{"formula": "Ge2N2O", "sg": "Cmc21", "xc": "r2SCAN meta-GGA", "Hill-averaged shear modulus GH [GPa]": 65.77, "Young's modulus E in the Hill approximation [GPa]": 157.0, "Poisson's ratio (Hill)": 0.193, "aggregate compressional wave velocity VP [km s⁻¹]": 6.163, "S-wave velocity of the polycrystalline material [km s⁻¹]": 3.800, "θD from the mean sound velocity [K]": 520.3}
{"formula": "Fe3Co10Ni", "sg": "P3m1", "xc": "MEAM (force field)", "Hill-averaged shear modulus GH [GPa]": 81.33, "Young's modulus E in the Hill approximation [GPa]": 215.3, "elastic modulus C11 [GPa]": 309.9, "elastic modulus C12 [GPa]": 150.0, "elastic modulus C13 [GPa]": 136.6, "elastic modulus C33 [GPa]": 364.2}
{"formula": "Pt3PdBi8", "sg": "R-3", "xc": "PET-OMat-S (machine-learned potential)", "Hill-averaged shear modulus GH [GPa]": 16.77, "Young's modulus E in the Hill approximation [GPa]": 46.49, "elastic modulus C11 [GPa]": 88.58, "elastic modulus C12 [GPa]": 53.98, "elastic modulus C13 [GPa]": 60.06, "elastic modulus C33 [GPa]": 85.18}
{"formula": "Ga4AlPAs4", "sg": "I-4m2", "xc": "MACE-MPA-0 (machine-learned potential)", "Hill-averaged shear modulus GH [GPa]": 36.91, "Young's modulus E in the Hill approximation [GPa]": 94.65, "elastic modulus C11 [GPa]": 130.6, "elastic modulus C12 [GPa]": 32.42, "elastic modulus C13 [GPa]": 56.26, "elastic modulus C33 [GPa]": 100.5}
{"formula": "Cd2Sn2As3P", "sg": "C2", "xc": "PET-OMAD-S (machine-learned potential)", "Hill-averaged shear modulus GH [GPa]": 25.49, "Young's modulus E in the Hill approximation [GPa]": 66.22, "highest Γ-point phonon frequency of the simulation cell [cm⁻¹]": 316.1, "enthalpy of mixing ΔH_mix from the I-42d end members CdSnP2 and CdSnAs2 [meV per atom]": 1.267, "Poisson's ratio (Hill)": 0.299, "aggregate compressional wave velocity VP [km s⁻¹]": 4.027}
{"formula": "Cd3Hg3S3TeSe2", "sg": "P31m", "xc": "PET-OMAD-S+D3(BJ) (machine-learned potential)", "Hill-averaged shear modulus GH [GPa]": 12.62, "Young's modulus E in the Hill approximation [GPa]": 35.26, "highest Γ-point phonon frequency of the simulation cell [cm⁻¹]": 278.9, "enthalpy of mixing ΔH_mix from the P3m1 end members CdHgSSe and CdHgSTe [meV per atom]": -1.292}
{"formula": "Pd4Te5Se3", "sg": "R3", "xc": "PET-OMAD-S (machine-learned potential)", "Hill-averaged shear modulus GH [GPa]": 23.94, "Young's modulus E in the Hill approximation [GPa]": 65.58, "highest Γ-point phonon frequency of the simulation cell [cm⁻¹]": 189.4, "enthalpy of mixing ΔH_mix from the Pa-3 end members PdTe2 and PdSe2 [meV per atom]": 5.163, "Poisson's ratio (Hill)": 0.369, "aggregate compressional wave velocity VP [km s⁻¹]": 3.769}
{"formula": "In2PSb", "sg": "P3m1", "xc": "PET-MAD-S 1.6 (machine-learned potential)", "Hill-averaged shear modulus GH [GPa]": 23.33, "Young's modulus E in the Hill approximation [GPa]": 60.83, "elastic modulus C11 [GPa]": 83.14, "elastic modulus C12 [GPa]": 36.55, "elastic modulus C13 [GPa]": 30.31, "elastic modulus C33 [GPa]": 104.5}
{"formula": "Be2Mg2ZnO5", "sg": "Imm2", "xc": "MACE-MPA-0+D3(BJ) (machine-learned potential)", "Hill-averaged shear modulus GH [GPa]": 62.02, "Young's modulus E in the Hill approximation [GPa]": 161.8, "highest Γ-point phonon frequency of the simulation cell [cm⁻¹]": 831.8, "enthalpy of mixing ΔH_mix from the Imm2 end members Be2Zn3O5 and Be2Mg3O5 [meV per atom]": -11.00, "Poisson's ratio (Hill)": 0.304, "aggregate compressional wave velocity VP [km s⁻¹]": 7.770}
{"formula": "HfZrNi2Sn2", "sg": "R3m", "xc": "PET-OMat-S (machine-learned potential)", "Hill-averaged shear modulus GH [GPa]": 74.03, "Young's modulus E in the Hill approximation [GPa]": 184.4, "elastic modulus C11 [GPa]": 216.0, "elastic modulus C12 [GPa]": 69.30, "elastic modulus C13 [GPa]": 77.48, "elastic modulus C33 [GPa]": 207.5}
{"formula": "CdAlGaSe4", "sg": "I-4", "xc": "PET-OMAD-S+D3(BJ) (machine-learned potential)", "Hill-averaged shear modulus GH [GPa]": 21.40, "Young's modulus E in the Hill approximation [GPa]": 54.72, "elastic modulus C11 [GPa]": 59.35, "elastic modulus C12 [GPa]": 27.01, "elastic modulus C13 [GPa]": 35.22, "elastic modulus C33 [GPa]": 57.64}
{"formula": "Nb2AsP", "sg": "Imm2", "xc": "PET-OMat-S (machine-learned potential)", "Hill-averaged shear modulus GH [GPa]": 95.45, "Young's modulus E in the Hill approximation [GPa]": 241.6}
{"formula": "InGa3Sb4", "sg": "P-43m", "xc": "DFT (PBE)", "remark": "doubtful", "Hill-averaged shear modulus GH [GPa]": 17.38, "Young's modulus E in the Hill approximation [GPa]": 45.88, "highest Γ-point phonon frequency of the simulation cell [cm⁻¹]": 188.4, "Poisson's ratio (Hill)": 0.320, "Vickers hardness predicted by an empirical model [GPa]": 2.624, "aggregate compressional wave velocity VP [km s⁻¹]": 3.512}
{"formula": "Hf2ZrTa3N6", "sg": "P-62m", "xc": "PET-OMAD-S (machine-learned potential)", "Hill-averaged shear modulus GH [GPa]": 150.6, "Young's modulus E in the Hill approximation [GPa]": 381.7, "highest Γ-point phonon frequency of the simulation cell [cm⁻¹]": 654.8, "enthalpy of mixing ΔH_mix from the P-6m2 end members ZrTaN2 and HfTaN2 [meV per atom]": -0.929}
{"formula": "fergusonite YNbO4", "xc": "DFT (PBEsol)", "Hill-averaged shear modulus GH [GPa]": 67.55, "Young's modulus E in the Hill approximation [GPa]": 176.8, "Poisson's ratio (Hill)": 0.309, "aggregate compressional wave velocity VP [km s⁻¹]": 6.586, "S-wave velocity of the polycrystalline material [km s⁻¹]": 3.463, "θD from the mean sound velocity [K]": 502.5}
{"formula": "In2Ga6As6BiP", "sg": "Imm2", "xc": "PET-MAD-S 1.6 (machine-learned potential)", "Hill-averaged shear modulus GH [GPa]": 34.50, "Young's modulus E in the Hill approximation [GPa]": 86.57, "highest Γ-point phonon frequency of the simulation cell [cm⁻¹]": 300.5, "enthalpy of mixing ΔH_mix from the Amm2 end members InGa3As3Bi and InGa3As3P [meV per atom]": 8.314}